{"compound": "IrO2/AlN/IrO2 stack in short circuit ((0001)-oriented wurtzite film, O-terminated (100) electrodes)", "system": "8 cation planes thick, rutile IrO2 strained to fit the film, single domain, planes counted from the interface that the polarization points away from", "method": "r2SCAN+rVV10", "remark": "not checked against measurements; an electrode reconstructed; an interface reacted", "out-of-plane polar cation–anion displacement in cation layer 1 [angstrom]": 0.89, "out-of-plane polar cation–anion displacement in cation layer 2 [angstrom]": 0.58, "out-of-plane polar cation–anion displacement in cation layer 3 [angstrom]": 0.58, "out-of-plane polar cation–anion displacement in cation layer 4 [angstrom]": 0.58, "out-of-plane polar cation–anion displacement in cation layer 5 [angstrom]": 0.58, "out-of-plane polar cation–anion displacement in cation layer 6 [angstrom]": 0.58}
{"compound": "dissociative ionization of gas-phase TaCl4I by electron impact to give TaCl4⁺ + I + 2e⁻", "method": "PBE0-D3(BJ)//ωB97X-D3(BJ)", "remark": "not checked against measurements", "0 K thermochemical limit for the reaction [eV]": 9.34}
{"compound": "a free-standing (100) film of 6 cation layers cut from θ (C2/m) Al2O3", "system": "indexed on a 11.8 × 2.9 × 5.6 Å cell, 2×1 cell, with 1 × (O added as a peroxide) on each face per 33 Å² cell", "method": "r2SCAN+rVV10", "remark": "not checked against measurements; the k-mesh can miss a band edge", "mean IE of the two faces [eV]": 7.23, "electron affinity averaged over both surfaces [eV]": 2.04, "computed bandgap energy (counting any surface states) [eV]": 5.2}
{"compound": "gaseous BBr3(NHMe2)", "method": "PBE0-D3(BJ)", "shortest B-Br distance, centre to ligand [angstrom]": 1.992, "r_max(B–Br), central atom to ligand [angstrom]": 2.003, "B-L bond length (L bound through N) [angstrom]": 1.615, "q_IAO of the central B [e]": -0.01, "Bader charge of the central B atom [e]": 1.66}
{"compound": "vacuum-separated HfO2 (101) slab containing 12 cation planes and constructed from the non-centrosymmetric orthorhombic structure (space group Pca2_1)", "system": "polar axis ∥ c, adsorbate-free", "method": "r2SCAN+rVV10", "remark": "not checked against measurements; it may have no barrier to the lower form; only metastable; the k-mesh can miss a band edge", "EA (bulk band edge, positive polar face) [eV]": -0.23, "electron affinity χ of the negatively poled surface, referenced to the bulk conduction band minimum [eV]": 3.88}
{"compound": "rutile titanium dioxide", "system": "V_{O}, charge 0, spin 1, about C1 symmetry, nucleus: Ti with 6 O at 1.98 to 2.05 Å, 5.45 Å from the atom with the most spin", "method": "PBEsol on HSE06 geometries", "remark": "hardly checked against measurements for such a metal; much of the isotropic part may be the PAW potential's error; the orbital term is left out, and may be large", "⁴⁷Ti isotropic hyperfine coupling constant [MHz]": 6.55}
{"compound": "gas-phase reaction PMe2Ph → PMe2 + Ph", "method": "r2SCAN-D4//PBE0-D3(BJ)", "remark": "not checked against measurements", "reaction enthalpy for bond cleavage at 298 K [kJ mol⁻¹]": 322.2}
{"compound": "reaction CH3NC(CH3)O* + O* → CH3C(O)NCH2* + OH* on the Ru(0001) surface", "method": "r2SCAN+rVV10//rev-vdW-DF2", "remark": "not checked against measurements", "surface reaction energy ΔE, each adsorbate in its own cell [eV]": 0.47}
{"compound": "methylated amorphous SiO2 with 2.8 Si-CH3/nm² and 1.4 OH/nm² (model of SiOCH)", "system": "reaction HCOOH → O2CH* + H* (by O-H scission, opening one of the surface's Si-O bonds), surface cell area 1.45 nm²", "method": "ωB97M-V//r2SCAN+rVV10", "remark": "not checked against measurements; one patch of a glass that a learned potential made; the slab may have a lower form", "adsorbed-product state energy with respect to the isolated reactants [eV]": 0.28}
{"compound": "pair of neutral Ge and Ag atoms in vacuum", "system": "lowest state found, referenced to the free atoms", "method": "scalar-relativistic MP2", "remark": "not checked against measurements", "two-body interaction energy at 1.4 Å separation [eV]": 24.40, "two-body interaction energy at 1.5 Å separation [eV]": 14.60, "two-body interaction energy at 1.6 Å separation [eV]": 8.347, "two-body interaction energy at 1.8 Å separation [eV]": 1.817, "two-body interaction energy at 2 Å separation [eV]": -0.742, "two-body interaction energy at 2.2 Å separation [eV]": -1.615}
{"compound": "EtSH adsorbed on fluorinated bixbyite In2O3(111), with 3.4 bridging F per nm²", "system": "coverage 0.56 per nm², intact", "method": "r2SCAN+rVV10", "q_ads (Bader, net) [e]": 0.14, "adsorption-induced change in vacuum level, ΔE_vac [eV]": -0.48}
{"compound": "second transition state in the aqueous oxidation of the Si-Ge bond of SiH2F-GeH3 (a cluster model of SiGe) by H2O2", "system": "3 further explicit waters, etchant at 1 mol/L, multistep oxidation; at this point: Ge-O forms, Si-Ge breaks, O-O breaks and 2 H transfers", "method": "B3LYP-D4/C-PCM", "Si–Ge(leaving group) distance [angstrom]": 2.537, "imaginary-mode frequency νi (magnitude) [cm-1]": 415}
{"compound": "the gas-phase ion-pair formation e⁻ + MgI(OH) → Mg(OH)⁺ + I⁻ + e⁻", "method": "B2GP-PLYP-D3(BJ)//ωB97X-D3(BJ)", "remark": "not checked against measurements", "0 K thermochemical limit for the reaction [eV]": 7.97}
{"compound": "free-standing β-Ga2O3 (-201) slab (C2/m phase) with 6 cation layers", "system": "indices based on a 12.2 × 3.0 × 5.8 Å unit cell, 2×1 supercell, coverage of 2 NH3 per 45 Å² on each side", "method": "LDA on r2SCAN+rVV10 geometries", "remark": "not checked against measurements", "γ_surf (mean of both faces, relative to the crystal and free NH3 at 0 K) [J m-2]": 0.1, "energy relative to the bulk β (C2/m) phase and free NH3 at 0 K [meV per cation]": 13.1, "ΔE_ads per NH3 vs. the bare slab (exothermic if negative) [eV]": -1.426}
{"compound": "aqueous cleavage of the Ge-Ge bond of GeH2(GeH3)-GeH3 (a cluster model of germanium) by HF with acetic acid", "system": "3 extra explicit H2O, [preassociated etchant] = 1 M, direct route, no adduct", "method": "r2SCAN-D4/SMD//B3LYP-D4", "remark": "this method missed its lab check; ωB97M-V's barriers for Ge and SiGe are far above those from measured etch rates", "overall free-energy barrier ΔG‡ (25 °C, largest climb from the reactants or any earlier minimum) [kJ mol⁻¹]": 151.9, "log10 of the reaction rate per bond in 1/s from the Eyring equation at 25 °C with the preassociated etchant complex at 1 M": -13.8}
{"compound": "Rh/Rh via interface, fcc (111) on both sides, with 7.1 O atoms/nm² at the interface", "system": "stacking from bottom to top, close-packed rows parallel, leads aligned", "method": "r²SCAN", "remark": "an idealized interface; a lower structure may exist", "mean Bader charge of the interlayer's O atoms [e]": -0.78, "shortest O–Rh interatomic distance [angstrom]": 1.92}